With vdW-DF-cx, we obtain for a sheet of Ga2SeS (+4% biaxial strain in its plane) (remark: doubtful) an ionization potential of 5.85 eV.
With PET-OMat-S (machine-learned potential), we obtain for cubic tetramanganese nitride (Pm-3m) (ε_biax = +2.4% in the (111) plane, all other strains zero) an energy relative to the unstrained cell of 13.06 meV/atom and a mean in-plane stress, positive in tension of 6.879 GPa.